Computed values

Within RPBE, Mo-site Al at the symmetric tilt grain boundary with (114) boundary plane and [1-10] tilt axis in C11b MoSi$_2$ (1 solute atom per 0.81 nm²) (remark: not checked against measurements) is found to have a segregation energy at the most stable site, relative to a substitutional site in bulk MoSi$_2$ (negative = favorable segregation) of -1.31 eV.